When the ion-pair process e⁻ + RuF2(CO)2 → [RuF2(CO)]⁻ + [CO]⁺ + e⁻ (gas phase) is calculated with CCSD(T)//ωB97X-D3(BJ) (remark: not checked against measurements; a ground state's spin is unsure), the reaction threshold energy from thermochemistry at 0 K is 12.39 eV.
We ran r2SCAN+rVV10 on the etch reaction Co(s) + CO(g) → Co(CO)(g) of bulk Co (P63/mmc) and found that its overall reaction energy, normalised to the number of atoms removed is 3.22 eV.